| Crystal | Space group | Functional | Formation energy from the elements [eV atom⁻¹] |
|---|---|---|---|
| WRh3 | P63/mmc | HSE | -0.4 |